| Crystal | Symmetry | Method | ΔEf [eV atom⁻¹] |
|---|---|---|---|
| Sr4GeTe2 | I-42d | r2SCAN+rVV10 | -1.41 |
| HfNiAs2 (hafnium nickel arsenide) | C2/m, #12 | r2SCAN+rVV10 | -0.73 |